Computed values

wurtzite AlN, oxygen-zinc pair (O$_{N}$–Zn$_{Al}$), spin-1/2 center with charge +1, near-Cs symmetry; r²SCAN on HSE06 geometries; total aluminum spin population 0.00 electrons; total nitrogen spin population 0.94 electrons; total oxygen spin population 0.00 electrons; total zinc spin population 0.06 electrons
β-Si$_{3}$N$_{4}$, boron-carbon pair (B$_{Si}$–C$_{N}$), N site surrounded by 3 Si atoms averaging 1.73 Å away, m$_{tot}$(q = 0) = 0 μB, m$_{tot}$(q = -1) = 1 μB; DD-r²SCAN; acceptor ionization energy (0/−1) 1.95 eV; (0/−1) charge transition level below the CBM 5.00 eV
low-density non-crystalline InGaZnO$_{4}$ (mass density 4.75 g/cm³), O atom (bonded to 1 In and 2 Zn; 3.52 Å from the defect) at an O vacancy holding two H (charge 0; as two H on metals; the missing O was bonded to 2 In, 1 Ga and 1 Zn; nearest metals In at 2.0 Å, Ga at 2.3 Å, Zn at 2.6 Å, In at 2.6 Å and Zn at 3.5 Å); r²SCAN (remark: such values missed their lab check; a learned potential made the glass; includes a lasting rearrangement of the glass); C_Q(¹⁷O) 6.07 MHz; EFG asymmetry parameter η 0.28
WO$_{2}$Cl$_{2}$* dissociation into WOCl$_{2}$* and O* on the Si-terminated (112) surface of tetragonal WSi$_{2}$ with 18.5 preadsorbed W atoms per nm², supercell area of 1.24 nm²; rev-vdW-DF2 (remark: this method missed its lab check on clean surfaces' barriers; the barrier may be too high, as the path starts above the reactants' lowest state; the surface itself rearranges; the layer is metastable; only an estimate, as no saddle converged; the clean surface's value is doubtful; further bonds break past the saddle); ΔE$_{a}$,app (covered − clean), with gas-phase reference states -4.73 eV
zinc blende ZnSe (F$\bar{4}$3m), Zn vacancy, defects of charge -2 at 1×10²⁰ cm⁻³, 300 K, single-mode relaxation time approximation, no scattering by free electrons or holes; HSE06 (partly with r²SCAN force constants) + T-matrix and Boltzmann transport (remark: the same calculation in r2SCAN missed its lab check on dopants that give free carriers; the defect's scattering is probably a little low; a lower structure may have been missed; this charge state may not be the stable one); frequency below which phonons carry 50% of the heat 1.1 THz; cutoff phonon mean free path for 50% accumulation of κ$_{lat}$ 130 nm
amorphous In-Ga-Zn-O (In:Ga:Zn = 1:4:1), O atom (bonded to 1 In and 2 Ga at 1.86 to 2.18 Å), quenched sample no. 8, free of defects; r²SCAN (remark: such values missed their lab check; a learned potential made the glass; the sign means little, as η is near 1); C_Q(¹⁷O) 4.57 MHz; EFG asymmetry parameter η 0.90
amorphous-state GaF$_{3}$, ligand transfer F* + TiCl4 → Cl* + TiFCl3, which hands Cl to a top Ga atom (originally bonded to 5 F), 1.39 nm² supercell; HSE06-D3(BJ)//r²SCAN+rVV10 (remark: not checked against measurements; a ligand has nearly transferred in the adsorbed state; one site of one small amorphous model); ΔE$_{ads}$ before reaction (negative if bound) -1.26 eV
reaction 5 Sc(N(CH3)2)3(g) + 9/2 SiCl4(g) → Sc5Si3(s) + 11 CH3NCH2(g) + 3/2 SiCl2(g) + 4 HCN(g) + 4 CH4(g) + 15 HCl(g); ωB97M-V with measured sublimation enthalpies and rev-vdW-DF2's formation energy of the solid (remark: this method missed its lab check); enthalpy change of the reaction at 298 K 26.52 eV
TaB$_{2}$ (P6/mmm), vacancy-mediated migration of iron, replacing tantalum, with a tantalum-site vacancy as its partner; PBEsol on r²SCAN geometries; local magnetic moment on Fe in the most stable configuration 0 μ_B
hydroxylated rutile SnO2(110), with 4.7 terminal OH and 4.7 bridging OH per nm², ordered monolayer of the silanetriol C8H20O3Si (O-H* + R-Si(OH)3 → O-Si(OH)2R* + H2O, R = octyl); BEEF-vdW on rev-vdW-DF2 geometries (remark: this kind of calculation missed its lab check; sensitive to the slab's thickness; the silanes aren't cross-linked); energetically most favourable coverage on a per-molecule basis, of 3.11 and 4.66 3.11 molecules/nm²
Pca2₁ Hf$_{0.5}$Zr$_{0.5}$O$_{2}$ with 12.5% Y on cation sites, compensated by vacancies on 3.12% of O sites, film orientation (111), biaxial strain +2%, one Hf$_{14}$Zr$_{14}$Y$_{4}$O$_{62}$ SQS, switching path: uniform, via Pbcm, oxygen through the cation planes; r²SCAN+rVV10 (remark: this method missed its lab check; the polar phase is strongly distorted; real films switch at far lower fields); intrinsic switching field from the maximum slope of the energy path, forward 22.9 MV/cm; backward intrinsic coercive field (maximum-slope estimate from the switching path) 24.3 MV/cm
wurtzite-structure ZnS with 50% of its cation sites occupied by Mg, zero stress, one Zn$_{24}$Mg$_{24}$S$_{48}$ SQS supercell, coherent switching path through the planar layered-hexagonal structure; r²SCAN+rVV10; ferroelectric polarization P$_{s}$ along c, half of the total reversal 2P_s 59.5 μC/cm2; mean anion displacement between the two polarization states, relative to the cations 1.562 Å; path-averaged effective charge of an anion -1.99 e
gaseous SiH3(CH2SiMe3), name: (trimethylsilylmethyl)silane; G0W0@ωB97X-D3(BJ)//ωB97X-D3(BJ); E$_{B}$ of occupied level 1 (numbered from the HOMO, degenerate levels grouped) 10.5 eV; E$_{B}$ of occupied level 2 (numbered from the HOMO, degenerate levels grouped) 10.9 eV; E$_{B}$ of occupied level 3 (numbered from the HOMO, degenerate levels grouped) 12.0 eV; E$_{B}$ of occupied level 4 (numbered from the HOMO, degenerate levels grouped) 12.1 eV; E$_{B}$ of occupied level 5 (numbered from the HOMO, degenerate levels grouped) 12.6 eV; E$_{B}$ of occupied level 6 (numbered from the HOMO, degenerate levels grouped) 13.6 eV
MgO (Fm-3m), Ti on Mg's site next to interstitial H, charge 0, spin 1/2, about Cs symmetry, nucleus: Ti with 1 H at 1.62 Å and 6 O at 2.15 to 2.18 Å, part of the defect and with the most spin; PBEsol on HSE06 geometries (remark: transition-metal guests' couplings missed their lab check; the orbital term is left out, and may be large); ⁴⁷Ti anisotropic hyperfine coupling b (A∥ = a + 2b) 14.8 MHz
reaction TiO(CH3CH(CH3)O)* → Ti(CH3CH(CH3)O)* + O* on N/Ti-terminated TiN(100); harmonic transition-state theory on RPBE//rev-vdW-DF2; log₁₀ of the forward rate constant k$_{f}$ (s⁻¹) at 200 °C -12.2; log₁₀ of the forward rate constant k$_{f}$ (s⁻¹) at 300 °C -7.8; log₁₀ of the forward rate constant k$_{f}$ (s⁻¹) at 400 °C -4.6; log10 of the reverse rate coefficient in s⁻¹ per surface site at 300 °C, for unit coverages of the reacting species 10.6
reaction Mo(CH2CHCH2)Cp(CO)2* + H* → MoCp(CO)2* + CH3CHCH2* on Mo(111); harmonic transition-state theory on r²SCAN+rVV10//rev-vdW-DF2 (remark: the same calculation in rev-vdW-DF2 missed its lab check on barriers; the saddle is only one stage's, and another may be higher; the barrier may be far too high, as the path may not begin at the reactant's lowest pose; DFT didn't follow the whole path); 200 °C forward rate constant per site at unit coverages, log10(k/s⁻¹) -2.9; 300 °C forward rate constant per site at unit coverages, log10(k/s⁻¹) 0.0; 400 °C forward rate constant per site at unit coverages, log10(k/s⁻¹) 2.0; log10 of the reverse rate coefficient in s⁻¹ per surface site at 300 °C, for unit coverages of the reacting species -3.0
a free-standing (011) film of 8 cation layers cut from polar orthorhombic (Pca21) Hf0.5Zr0.5O2, polar axis c, Hf and Zr in alternate planes, 1×2 cell, with 1 × (O²⁻ added on the positive face and O²⁻ taken off on the negative face) per 75 Å² cell; r²SCAN on r²SCAN+rVV10 geometries (remark: not checked against measurements; the bare film is only metastable); reaction energy per pair of charges placed on the surfaces, relative to the clean slab (negative if favourable) -1.318 eV
excess Ni atom dissolved in fluorosilicate glass (SiOF) at 7% F, total charge +1, sample mean over the set of cells; r²SCAN (remark: the glass is a bond-switching model); QTAIM charge of Ni at the start of migration 0.76 e; net spin moment at the initial site of the migration path 1 μ_B; minimum Ni–neighbour separation at the beginning of the migration path 1.99 Å; strain energy of the glass in the initial state of migration 0.58 eV
otherwise hydrogen-terminated Si(111) surface, reaction I* + H* → HI(g) (recombinative desorption) at two neighbouring top atoms (Si-I and Ge-H), 1.15 nm² supercell; r²SCAN+rVV10 (remark: not checked against measurements); net reaction energy to the desorbed, separated products 3.05 eV
C interstitial near the SiO$_{2}$/4H-SiC(11$\bar{2}$0) interface, in amorphous SiO$_{2}$, 4.6 Å from interface 2, coordinated by 1 O and 1 Si in charge state +2 and by 1 O and 2 Si in charge state -2; HSE06 (remark: one site in one model; includes a wider rearrangement of the stack; not converged with the cell's size; this method missed its lab check); disproportionation energy U_eff for 2 D^q → D^(q+1) + D^(q−1), q = 0 2.33 eV; disproportionation energy U_eff for 2 D^q → D^(q+1) + D^(q−1), q = -1 1.02 eV
bare Ru(0001), band of the symmetric Ru-C stretch of CH2 bonded to C and three Ru (mixed with the skeletal bend at Ru bonded to C and 9 Ru; 2 modes per cell) at the reacting site after the step ZnEt* → Zn* + Et* (earlier: ZnEt2 dissociates at its bond to Et), 1.0 nm² cell; r²SCAN+rVV10 (remark: such values missed their lab check in r2SCAN+rVV10; the product may have lower forms); intensity-weighted harmonic frequency ΣI_iω_i/ΣI_i 358 cm⁻¹; harmonic frequency with H replaced by D 336 cm⁻¹
amorphous In-Ga-Zn oxide (In:Ga:Zn = 1:1:4), In atom (bonded to 5 O and 1 H; to 5 O without the defect; 1.91 Å from the defect) at interstitial H (charge -1; as H on metal; nearest metals Zn at 1.9 Å, In at 1.9 Å, Zn at 2.2 Å, Zn at 2.5 Å and Zn at 3.2 Å); r²SCAN (remark: such values missed their lab check, which had only other elements; a learned potential made the glass; usually not the lowest form at this charge; includes a lasting rearrangement of the glass); ¹¹⁵In quadrupolar coupling constant C_Q 286 MHz; EFG asymmetry parameter η 0.38
clean CuO(111) slab, reaction Cu* + 2 HCl(g) + 2 PMe3(g) → Cu vacancy holding 2 H + CuCl2(PMe3)2(g) at a top Cu atom (originally bonded to 3 O), 1.39 nm² supercell; HSE06-D3(BJ)//r²SCAN+rVV10 (remark: not checked against measurements; another spin state is close in energy; r2SCAN+rVV10 distorts this crystal's cell); overall reaction energy, normalized per atom removed -3.28 eV
amorphous ternary oxide containing gallium and zinc in a mole ratio of 1 to 2, Zn atom (with a share of the trapped electrons; neighbours O at 1.96, 2.03 and 2.06 Å; nearest metal Zn at 2.40 Å; 1.92 Å from the defect) at an O vacancy holding one H (charge -1; as H on metal; the missing O was bonded to 1 Ga and 3 Zn; nearest metals Zn at 1.8 Å, Zn at 1.9 Å, Zn at 1.9 Å, Ga at 2.3 Å and Zn at 3.2 Å); r²SCAN (remark: not checked against measurements; a learned potential made the glass; metals trap two of the electrons, and in HSE06 such forms are almost never as stable as charge +1; without the cell's charged background, about 0.2 eV higher per unit of positive charge; with the core hole its sign may differ); initial-state Zn 1s core-level binding energy shift relative to the Zn average in the defect-free film 0.59 eV; initial-state contribution to the Zn 1s binding energy shift, referenced to the same atom with no defect present 0.36 eV
amorphous In-Ga-Zn-O (In:Ga:Zn = 1:3:2), O atom (neighbours Ga at 1.86 Å (which has 4 O), Zn at 1.94 Å (4 O), In at 2.14 Å (5 O)), defect-free, melt-quenched sample 5, broadened by 1 eV, energy scale aligned to the experimental peak of ZnO; r²SCAN with a full core hole (remark: not checked against measurements; a learned potential made the glass); peak absorption cross section at the oxygen K edge (1st peak out of 3) 0.96 Mb; absolute height of the 2nd of 3 peaks in the oxygen K-edge absorption spectrum 0.85 Mb; O K-edge absorption cross section at the 3rd of 3 peaks 0.39 Mb
ligand-transfer intermediate in the gas-phase reaction Ta(CH$_{3}$)Cl$_{4}$ + Al(CH$_{3}$)$_{3}$ → Ta(CH$_{3}$)$_{2}$Cl$_{3}$ + Al(CH$_{3}$)$_{2}$Cl, 2S+1 = 1, both reactant-side and product-side bonds present; ωB97M-V//ωB97X-D3(BJ) (remark: not checked against measurements); enthalpy change from the free reactants at 298 K -59.9 kJ/mol
amorphous ternary oxide containing indium and gallium in a mole ratio of 1 to 5, metal atom (of those within 4 Å) whose 1s level changes most at interstitial H (charge +1); LAK on r²SCAN geometries (remark: such values missed their lab check; a learned potential made the glass; some sites include a lasting rearrangement of the glass); average absolute value of e²qQ/h (C_Q) for ⁷¹Ga at 24 such sites occupied by gallium 19.1 MHz; magnitude of the weakest ⁷¹Ga NMR quadrupolar coupling C_Q among 24 such Ga sites 3.4 MHz; max abs(C_Q) of ⁷¹Ga for 24 sites with Ga as that atom 31.0 MHz; 1σ spread of the ⁷¹Ga NQCC (C_Q, absolute value) across 24 Ga-occupied sites 6.8 MHz; mean absolute quadrupolar coupling constant C_Q (e²qQ/h) of ⁷¹Ga over the 16 sites with 4 O neighbours 18.9 MHz; mean absolute quadrupolar coupling constant C_Q (e²qQ/h) of ⁷¹Ga over the 6 sites with 5 O neighbours 17.0 MHz
gas-phase dissociative ionization e⁻ + AsH2(hmds) → AsH(hmds) + H⁺ + 2 e⁻, hmds: bis(trimethylsilyl)amido; ωB97M-V//ωB97X-D3(BJ) (remark: not checked against measurements); 0 K thermochemical threshold energy 16.28 eV
isolated Cr adatom at the B-type step (triangular microfacet) on Rh(111); transition-state theory on PBEsol (remark: the same calculation in r2SCAN+rVV10 missed its lab check on barriers; the search for paths was incomplete; a saddle lies slightly off the traced path); jump rate per path parallel to the step at its foot, 25 °C 5.7e+07 s⁻¹; jump rate per path parallel to the step at its foot, 100 °C 4.4e+08 s⁻¹; jump rate per path parallel to the step at its foot, 250 °C 4.5e+09 s⁻¹; jump rate per path parallel to the step at its foot, 400 °C 1.6e+10 s⁻¹
gas-phase protolysis Co(tmeda)Cl2 + HN(CH3)2 → Co(N(CH3)2)(tmeda)Cl + HCl, tmeda: tetramethylethylenediamine; PW6B95-D3(BJ)//ωB97X-D3(BJ) (remark: the same calculation in ωB97M-V missed its lab check on transition metals' reaction enthalpies); 298 K reaction enthalpy 131.9 kJ/mol
a bilayer of WSSe (S-W-Se from the bottom) on WSSe (Se-W-S from the bottom) sliding from AbA BcB to AbA CaC stacking, under a vertical pressure of 1 GPa, sites lettered from the bottom, anions in capitals; LDA (remark: not checked against measurements); shear domain wall energy (Frenkel-Kontorova model) 1.305 eV/nm; Frenkel-Kontorova tensile soliton energy 2.048 eV/nm; Frenkel–Kontorova soliton width for a tensile wall 5.06 nm
amorphous HfO2 on amorphous SiO2, O atom (bonded to 3 Hf at 1.92 to 2.13 Å; 3.9 Å from the defect's centre; 3.2 Å into the amorphous HfO2 from the other interface) at an O vacancy (charge +2; 5.5 Å into the amorphous HfO2 from the interface) in a stack; PBEsol ΔSCF on HSE06 geometries (remark: atoms' shifts narrowly missed their lab check; one small model of the interface); O 1s CLS vs. the same atom with the defect absent 0.63 eV; initial-state contribution to the O 1s core-level shift relative to the same atom without the defect 0.66 eV; O 1s chemical shift due to final-state effects, relative to the same atom in the defect-free system -0.03 eV